Simulation summary

Task: estimate the r2SCAN+rVV10 result for trigonal Ca(OH)₂ (0001) on top of cubic Fe (111) (remark: an idealized interface; this method failed its lab check).
Answer: frozen-ion A/C of the interface -1.9 m²/F and EOT adder in the frozen-ion approximation -0.7 Å

Q: What does r2SCAN+rVV10 give for rock-salt MgO (100) on top of rutile IrO₂ (110) (remark: an idealized interface; this method failed its lab check)?
A: The frozen-ion A/C of the interface is 1.4 m²/F and the EOT adder in the frozen-ion approximation is 0.5 Å.

Task: estimate the r2SCAN+rVV10 result for cubic BaZrO₃ (110) on top of cubic CoSi₂ (110) (remark: an idealized interface; this method failed its lab check).
Answer: frozen-ion A/C of the interface -2.5 m²/F and EOT adder in the frozen-ion approximation -0.9 Å

Task: estimate the r2SCAN+rVV10 result for cubic SrF₂ (111) on top of cubic Fe (111) (remark: an idealized interface; this method failed its lab check).
Answer: frozen-ion A/C of the interface -0.9 m²/F and EOT adder in the frozen-ion approximation -0.3 Å

Q: What does r2SCAN+rVV10 give for cubic SiC₂N₄ (111) (distorted by relaxation) on top of hexagonal Ru (0001) (remark: an idealized interface; this method failed its lab check)?
A: The frozen-ion A/C of the interface is -4.7 m²/F and the EOT adder in the frozen-ion approximation is -1.6 Å.

Task: estimate the r2SCAN+rVV10 result for I41/amd HfSiO4(100) on P4/mmm TiAl(001) (remark: an idealized interface; this method failed its lab check).
Answer: frozen-ion A/C of the interface -2.2 m²/F and EOT adder in the frozen-ion approximation -0.8 Å

Q: What does r2SCAN+rVV10 give for monoclinic HfO₂ (101̄) on top of cubic Ir (100) (remark: an idealized interface; this method failed its lab check)?
A: The frozen-ion A/C of the interface is 0.2 m²/F and the EOT adder in the frozen-ion approximation is 0.1 Å.

Q: What does r2SCAN+rVV10 give for Ia-3 La2O3(110) on Fm-3m Pd(110) (remark: an idealized interface; this method failed its lab check)?
A: The frozen-ion A/C of the interface is -0.8 m²/F and the EOT adder in the frozen-ion approximation is -0.3 Å.

Task: estimate the r2SCAN+rVV10 result for rhombohedral Al₂O₃ (0001) on top of cubic Ir (111) (remark: an idealized interface; this method failed its lab check).
Answer: frozen-ion A/C of the interface -2.2 m²/F and EOT adder in the frozen-ion approximation -0.8 Å

Q: What does r2SCAN+rVV10 give for Fm-3m ZrO2(110), distorted by relaxation, on Pm-3m NiAl(110) (remark: an idealized interface; this method failed its lab check)?
A: The frozen-ion A/C of the interface is 0.1 m²/F and the EOT adder in the frozen-ion approximation is 0.0 Å.

Task: estimate the r2SCAN+rVV10 result for orthorhombic LaScO₃ (100) on top of fcc Pd (110) (remark: an idealized interface; this method failed its lab check).
Answer: frozen-ion A/C of the interface 0.6 m²/F and EOT adder in the frozen-ion approximation 0.2 Å

Task: estimate the r2SCAN+rVV10 result for hexagonal AlN (112̄0) on top of hexagonal MoN (112̄0) (remark: an idealized interface; this method failed its lab check).
Answer: frozen-ion A/C of the interface 0.1 m²/F and EOT adder in the frozen-ion approximation 0.0 Å